First-principles data

| Formula | Symmetry | Case | Method | Remark | Surface energy [J/m²] | lab value |
|---|---|---|---|---|---|---|
| CuGaS2 | P3m1 | (11-20) facet, 5.7 Å thick film | MACE-MPA-0 (machine-learned potential) | - | 0.30 | - |
| Li2FCl | P3m1 | (11-20) facet, 7.1 Å thick film | RPBE | doubtful: it includes the strain energy of another functional's geometry | -0.03 | - |
| theta-TaN | P-6m2 | (11-20) facet, 10.2 Å thick film | PBE | doubtful: it includes the strain energy of another functional's geometry | 3.40 | - |
| ZrSi2 | Cmcm | (001) surface, 5.5 Å film | PBE | - | 1.62 | - |
| vacancy-ordered double perovskite Rb2TiCl6 | Fm-3m | (111) surface, 17.1 Å film | PET-OMat-S (machine-learned potential) | - | 0.04 | - |
| ilmenite-type ZnTiO3 | R-3 | (10-11) surface, 8.4 Å film | PBEsol | - | 1.16 | - |
| ZrTa4C5 | C2/m | (100) facet, 13.7 Å thick film | r2SCAN | doubtful: it includes the strain energy of another functional's geometry | 3.66 | - |
| rock salt CaTe | - | (001) facet, 15.7 Å thick film | PBEsol+D3(BJ) | doubtful: it includes the strain energy of another functional's geometry | 0.62 | - |
| IrPd2NiGe2 | P-4m2 | (001) facet, 19.1 Å thick film | optB88-vdW | doubtful: it includes the strain energy of another functional's geometry | 1.36 | - |
| face-centered cubic Ru | - | (111) facet, 8.7 Å thick film | PBEsol | - | 2.89 | - |
| SrGaAl2As | P3m1 | (11-20) surface, 4.2 Å film | SevenNet-l3i5 (machine-learned potential) | - | 0.52 | - |
| WMo3 | P4/mmm | (110) facet, 9.0 Å thick film | EAM (force field) | - | 2.28 | - |
| NbP | I4_1md | (110) facet, 7.1 Å thick film | PW91 | doubtful: it includes the strain energy of another functional's geometry | 2.16 | - |
| cubic SrF2 | - | (311) facet, 5.3 Å thick film | r2SCAN+D3(BJ)-ATM | - | 1.15 | SrF2 (fluorite, Fm-3m): surface energy = 0.42 J/m² (controlled cleavage) |
| CdMnSe2 | R3m | (11-20) surface, 8.6 Å film | PW91 | doubtful: it includes the strain energy of another functional's geometry | 0.32 | - |
| GaSbP6 | R3m | (11-20) surface, 10.9 Å film | PET-OMAD-S (machine-learned potential) | - | 0.41 | - |
| AgLiS | Cmcm | (100) surface, 6.8 Å film | PBE+D3(BJ) | doubtful: it includes the strain energy of another functional's geometry | 0.61 | - |
| LaMnAs | P4/nmm | (100) facet, 6.0 Å thick film | SevenNet-0 (machine-learned potential) | - | 0.86 | - |
| Zr2TiN3 | I4/mmm | (110) facet, 9.0 Å thick film | PET-OMat-S (machine-learned potential) | - | 1.10 | - |
| CoAgAl2 | P4/mmm | (110) facet, 4.0 Å thick film | MACE-MPA-0 (machine-learned potential) | - | 1.43 | - |
| CaAl2Ge2 | P-3m1 | (11-20) surface, 8.4 Å film | revPBE+D3(BJ) | doubtful: it includes the strain energy of another functional's geometry | 1.15 | - |
| NaCl-type SnTe | - | (110) facet, 6.8 Å thick film | LDA | doubtful: it includes the strain energy of another functional's geometry | 0.56 | - |
| cotunnite-type CaF2 | - | (010) facet, 3.6 Å thick film | PBE | doubtful: it includes the strain energy of another functional's geometry | 0.27 | CaF2 (fluorite, Fm-3m): surface energy = 0.45 J/m² (controlled cleavage) |
| InGa4Sb5 | R3m | (11-20) facet, 6.7 Å thick film | PBE | - | 0.42 | - |